Calculated properties

1. isolated Y adatom on Ru(10-10): transition-state theory on PBEsol (remark: the same calculation in r2SCAN+rVV10 missed its lab check on barriers) single-path hopping rate in the second most favorable direction at 25 °C 2e-08 s⁻¹, single-path hopping rate in the second most favorable direction at 100 °C 0.00018 s⁻¹, single-path hopping rate in the second most favorable direction at 250 °C 6.0 s⁻¹, single-path hopping rate in the second most favorable direction at 400 °C 1900 s⁻¹
2. bare monoclinic ZrO2(-111), ordered monolayer of the thiol C11H22S (R-SH → RS* + H*, R = undec-10-enyl, H* on a surface anion), 4.51 molecules per nm², 2 per cell: r2SCAN+rVV10 on rev-vdW-DF2 geometries (remark: this kind of calculation missed its lab check; such changes were mostly too negative; protons moved, so the layer isn't quite the equation's product) work function change upon coating (vacuum level shift, no band bending) -0.29 eV
3. the aqueous cleavage of the Si-Ge bond of Si(OH)3-Ge(GeH3)3 (a cluster model of SiGe) by HF, 3 further explicit waters, etchant at 1 mol/L, associative path: PBE0-D3(BJ)/SMD//B3LYP-D4 (remark: this method missed its lab check; ωB97M-V's barriers for Ge and SiGe are far above those from measured etch rates) effective activation Gibbs energy at 25 °C (maximum rise above the lowest preceding minimum, reactants included) 50.4 kJ/mol, per-bond log10 TST rate (rate in s⁻¹) for 1 M etchant at T = 25 °C 4.0
4. hydroxylated α-Al2O3(0001), with 15.3 bridging OH per nm², O atom (in a molecule with no bond to the surface; bonded to C; one of 6 alike) of intact adsorbed dicobalt hexacarbonyl tert-butylacetylene, coverage 0.73 per nm²: PBEsol ΔSCF on r2SCAN+rVV10 geometries (remark: its lab check passed, but had no case like this; less sure, as electrons probably drifted into a level that the hole pulls down) O 1s core ionization energy (relative to the vacuum level of the surface with no adsorbate, calibrated using one experimental peak) 538.58 eV, O 1s core-level shift with respect to the substrate line 4.24 eV
5. gaseous FeBr(CO), name: bromo(carbonyl)iron: binary-encounter-Bethe (BEB) theory on G0W0 levels//ωB97X-D3(BJ) (remark: not checked against measurements) maximum of the total ionization cross section σ<sub>ion</sub>(E) for electron collisions 10.9 Å², peak position of the electron-impact ionization cross section 84 eV
6. bare Mo(110), band of the C-H stretch of CH2 bonded to two Mo and N (the higher in wavenumber of 2 such; one mode per cell) at the reacting site after the step NMe2* → MeN=CH2* + H* (earlier: NMe2 is adsorbed alone), 1.1 nm² cell: r2SCAN+rVV10 (remark: not checked against measurements; the product may have lower forms) infrared band strength per cell for out-of-plane polarisation 0.2 km/mol
7. a-Hf<sub>2</sub>Si<sub>2</sub>O<sub>5</sub>N<sub>2</sub>, reaction Hf-O + H2 → Hf-H + H-O of one molecule with one Hf-O bond, at one 1.96 Å bond picked for a low transition state, with the attacked Hf bonded to 4 O and 2 N, and the leaving O to 1 Si and 1 Hf at an angle of 131° to the bond: r2SCAN on r2SCAN+rVV10 geometries (remark: not checked against measurements; a learned potential made the glass; the search is unsure in glasses with a metal) E(pre-reaction complex) − E(empty glass) − E(free molecule) 0.36 eV
8. the reaction WOF* → WF* + O* on Si-terminated tetragonal WSi2(112) precovered with 9.6 F per nm², 1.24 nm² cell: r2SCAN+rVV10//rev-vdW-DF2 (remark: the same calculation in rev-vdW-DF2 missed its lab check on clean surfaces' barriers; the surface itself rearranges; the barrier may be too high, as the path starts above the reactants' lowest state; may include a further rebuilding of the surface) E<sub>a</sub> of the reverse step, with the products adsorbed apart as the reference 1.79 eV
9. ZrSiO4 in I41/amd, P on Si's site, charge 0, spin 1/2, about Cs symmetry, nucleus: Zr with 8 O at 2.19 to 2.33 Å, with the most spin: PBEsol on HSE06 geometries (remark: not checked against measurements; this charge is never the stable one; not a gapped ground state in this method) quadrupolar coupling constant of ⁹¹Zr -35.8 MHz
10. 6-atom zinc cluster supported on monolayer SnS<sub>2</sub> in the 1T phase, most stable structure located, not reacted with the substrate: r2SCAN+rVV10 (remark: this method missed its lab check; the flat form isn't level) formation energy per metal atom (reference: bulk metal) 0.75 eV, cluster binding energy per atom with respect to atoms in vacuum (> 0 if bound) 0.93 eV, energy to split into supported clusters of 4 and 2 atoms 0.48 eV, energy to split into supported clusters of 3 and 3 atoms 0.61 eV
11. tetragonal tin monoxide, V<sub>O</sub>–N<sub>O</sub>, charge -1, atom: N with 4 Sn at 2.15 to 2.20 Å and 3 O at 2.77 to 2.78 Å, part of the defect: r²SCAN ground-state partial charge on nitrogen from Bader analysis -1.57 e
12. TiSi<sub>2</sub> (titanium disilicide) in Cmcm, Ar<sub>i</sub> defect, Ar partial pressure 1 bar, compound phases not considered: r²SCAN (remark: not checked against measurements; the lowest interstitial has a host atom off its site, which may take a high barrier to reach; the small cell strains the interstitial, raising its energy) log10 of the equilibrium concentration of dissolved Ar in atoms per host atom at 100 °C -153.2, log10 of the equilibrium concentration of dissolved Ar in atoms per host atom at 400 °C -88.0, log10 of the equilibrium concentration of dissolved Ar in atoms per host atom at 800 °C -57.8
13. aqueous [Pt(NO3)(OH)(H2O)2], square planar, singlet, ligand bound by 1 O; ligand, in any protonation state: nitrate: ωB97M-V/SMD//B3LYP-D4 with no outer waters Pt–O(ligand) WBI 0.39, platinum–hydroxo Wiberg bond order (WBO) 0.56, smallest WBI between Pt and a coordinated water molecule 0.28, highest WBI among the Pt–H2O bonds 0.34
14. WO<sub>3</sub> (tungsten trioxide) in P2<sub>1</sub>/c, Au<sub>i</sub> defect: HSE (remark: a lower state may be missing; spin-orbit coupling matters here, and is left out; less sure for a partly filled d or f shell; a charge may not be stable; the host's gap is unsure; this method missed its lab check) E(4+/3+) - E<sub>VBM</sub> 0.18 eV, E<sub>CBM</sub> - E(4+/3+) 2.99 eV
15. bare (111)-oriented platinum surface, ordered monolayer of the sulfonic acid C6H6O3S (R-SO3H → RSO3* + ½ H2, R = phenyl), packing density 5 molecules/nm², 2 per supercell: r2SCAN+rVV10 on rev-vdW-DF2 geometries (remark: this kind of calculation missed its lab check; such changes were mostly too negative; includes a rearrangement of the surface) work function change upon coating -2.96 eV
16. interstitial metal impurity, Ca, in hydrogenated amorphous Si with 10 at.% H, q = +1 e, Fermi level in mid-gap, arithmetic mean over the global-minimum sites of the cells: r²SCAN (remark: not checked against measurements; a learned potential made the glass; the glass settled further in some cells; charge or spin leaves the guest in some cells) solution energy referenced to bulk Ca -1.33 eV, solution energy relative to an isolated Ca atom -3.44 eV
17. low-quartz SiO<sub>2</sub> (0001) surface covered with geminal silanols at 9.7 OH groups per nm², etch step (*O)SiF3 + HCl(g) + H2O(g) → *OH + H2O(g) + SiClF3(g) (HCl breaking the last Si-O back bond, with H2O as the proton's relay; once the site has reacted with 1 HF), in-plane cell area of 1.44 nm²: transition-state theory on rev-vdW-DF2//r2SCAN+rVV10 (remark: r2SCAN+rVV10 missed its lab check on barriers; a proton is already shared or passed in the adsorbed state; the products lie above the transition state) log10(k/s⁻¹) for barrier crossing from the adsorbed state at 250 °C -1.3
18. gaseous AlMe(OEt), name: ethoxo(methyl)aluminium: binary-encounter-Bethe (BEB) theory on G0W0 levels//ωB97X-D3(BJ) (remark: this method missed its lab check) maximum of the total ionization cross section σ<sub>ion</sub>(E) for electron collisions 14.4 Å²
19. bare Co(0001), O atom (bonded to 2 H, and to Co of the surface) of intact adsorbed H2O, coverage 1.19 per nm²: r2SCAN ΔSCF on r2SCAN+rVV10 geometries O 1s core-level binding energy (CLBE, Fermi-level reference, aligned to one measured peak) 533.26 eV
20. a-InGaZnO (In:Ga:Zn = 4:1:1), In atom (bonded to 5 O and 1 H; to 5 O without the defect; 1.95 Å from the defect) at an O vacancy with one H 2.6 Å away (charge -1; as H on metal; the missing O was bonded to 3 In and 1 Zn; the metals nearest to the vacant site are Ga at 1.7 Å, In at 1.7 Å, In at 2.5 Å, In at 2.9 Å and Zn at 3.2 Å): HSE06 on r2SCAN geometries (remark: such values missed their lab check, which had only other elements; a learned potential made the glass; metals trap two of the electrons, and in HSE06 such forms are almost never as stable as charge +1) QCC C_Q for In-115 202 MHz
21. gaseous GeMe3(NiPr2), name: (diisopropylamino)trimethylgermane: r2SCAN-D4//ωB97X-D3(BJ) (remark: not checked against measurements) vertical ionization potential 7.04 eV, adiabatic ionization potential 6.67 eV
22. gas-phase formation of SiF<sub>2</sub>(CH<sub>2</sub>CH<sub>3</sub>)<sub>2</sub> and Zn(C<sub>2</sub>H<sub>5</sub>)F from SiF<sub>3</sub>CH<sub>2</sub>CH<sub>3</sub> and Zn(C<sub>2</sub>H<sub>5</sub>)<sub>2</sub> via ligand exchange: PBE0-D3(BJ)//ωB97X-D3(BJ) (remark: not checked against measurements) singlet TS enthalpy relative to isolated reactants (T = 298 K) 100.6 kJ/mol
23. gaseous InH3(PMe3), name: trihydrido(trimethylphosphine)indium: G0W0@ωB97X-D3(BJ)//ωB97X-D3(BJ) (remark: not checked against measurements) negative of the energy of occupied level 2 relative to vacuum, counted from the highest, degenerate levels grouped 9.6 eV, negative of the energy of occupied level 3 relative to vacuum, counted from the highest, degenerate levels grouped 12.8 eV, negative of the energy of occupied level 4 relative to vacuum, counted from the highest, degenerate levels grouped 13.6 eV, negative of the energy of occupied level 5 relative to vacuum, counted from the highest, degenerate levels grouped 14.5 eV, negative of the energy of occupied level 6 relative to vacuum, counted from the highest, degenerate levels grouped 15.0 eV, negative of the energy of occupied level 7 relative to vacuum, counted from the highest, degenerate levels grouped 15.7 eV
24. amorphous indium zinc oxide with an atomic In:Zn ratio of 1:2, Zn atom (neighbours O at 1.95, 1.97 and 2.04 Å; H at 1.71 Å; nearest metal Zn at 2.89 Å; 1.71 Å from the defect) at an O vacancy holding one H (charge -1; as H on metal; the missing O was bonded to 2 In and 2 Zn; nearest metals Zn at 1.9 Å, In at 2.1 Å, In at 2.3 Å, Zn at 2.7 Å and Zn at 3.2 Å): r²SCAN (remark: not checked against measurements; a learned potential made the glass; it may ionize in a larger cell; metals trap two of the electrons, and in HSE06 such forms are almost never as stable as charge +1; without the cell's charged background, about 0.2 eV higher per unit of positive charge; with the core hole its sign may differ) Zn 1s XPS binding energy shift (initial-state approximation) referenced to the mean of all Zn sites in the defect-free film 0.72 eV, initial-state ΔBE(Zn 1s) vs. the same atom without the defect 0.66 eV
25. (2×1)-reconstructed silicon (100) surface with one hydrogen atom bonded to each dimer atom, one impact of a neutral 25 eV Xe atom, normal incidence aimed 1.92 Å from one Si and 0.14 Å from another, these lying 1.2 Å and 2.5 Å below the top respectively, slab at 0 K, host's highest atom as depth zero with negative values above it: r2SCAN molecular dynamics (remark: one trajectory, not a mean) projectile KE after 63.9 fs 15.38 eV, projectile KE after 68.3 fs 13.17 eV, projectile KE after 162.4 fs 3.08 eV, projectile KE after 279 fs 0.44 eV, projectile KE after 404.4 fs 0.06 eV, projectile KE after 571.6 fs 0.25 eV
26. DB_As (back bonds to 2 Ga + 1 Al) near the Al<sub>2</sub>O<sub>3</sub>/GaAs interface on the As-terminated (001) face of GaAs, 1.0 Å into the GaAs from interface 2, the lower As-terminated (001) face of GaAs against Al2O3, total charge 0, reaction: As-H + HF → As-F + H2: HISS (remark: one path at one site in one model; an end point may not be fully relaxed; the path dips below its end; not checked against measurements) energy difference between final and initial states, E<sub>f</sub> − E<sub>i</sub> -0.07 eV
27. a-InGaZnO (In:Ga:Zn = 1:3:6), O atom (bonded to 1 In and 3 Zn; 3.98 Å from the defect) at an O vacancy holding two H (charge +2; as one H on metal and a hydroxyl; the missing O was bonded to 2 Ga and 1 Zn; nearest metals Ga at 1.8 Å, Ga at 1.9 Å, Zn at 2.6 Å, Zn at 3.2 Å and Ga at 3.4 Å): r²SCAN (remark: such values missed their lab check; a learned potential made the glass) ¹⁷O C_Q 2.20 MHz, quadrupole asymmetry parameter η 0.38
28. near-interfacial V_O defect containing 2 added H atoms, a-HfO<sub>2</sub> on a-SiO<sub>2</sub>, 2.7 Å deep in a-HfO<sub>2</sub>, measured from interface 1: r²SCAN (remark: one site in one model; the passivant doesn't stay bonded at the defect; the same calculation in HSE06 missed its lab check) Fermi level above the amorphous HfO<sub>2</sub> VBM at which charge states +4 and +2 have equal formation energy 1.79 eV
29. Sc(Me-amd)3 adsorbed on Al/Sc-terminated Al3Sc(111) precovered with 6.9 CH3 per nm², 2.03 nm² cell, Me-amd: N,N'-dimethylacetamidinate: RPBE//rev-vdW-DF2 (remark: the same calculation in rev-vdW-DF2 missed its lab check on clean surfaces) ΔE<sub>ads</sub> (negative for stable adsorption) 0.94 eV
30. gaseous AsCl2(NiPr2), name: dichloro(diisopropylamino)arsine: ωB97M-V without VV10//ωB97X-D3(BJ) (remark: not checked against measurements) average static electronic dipole polarizability 21.0 Å³
31. wurtzite gallium nitride, Ni<sub>i</sub> defect, charge state 0: r²SCAN q<sub>Bader</sub>(N) for one atom 2.8 Å from the defect center -1.59 e, q<sub>Bader</sub>(N) for one atom 3.1 Å from the defect center -1.61 e, q<sub>Bader</sub>(N) for one atom 3.2 Å from the defect center -1.61 e, q<sub>Bader</sub>(N) for one atom 3.3 Å from the defect center -1.60 e, average partial charge from Bader analysis of 2 nitrogen atoms 3.5 Å away from the defect center -1.60 e, q<sub>Bader</sub>(Ga) for one atom 3.6 Å from the defect center 1.63 e
32. gas-phase dissociative ionization e⁻ + NbPhF4 → NbF4⁺ + Ph + 2 e⁻: B2GP-PLYP-D3(BJ)//ωB97X-D3(BJ) (remark: not checked against measurements) thermodynamic energy threshold E<sub>thr</sub> at 0 K 11.14 eV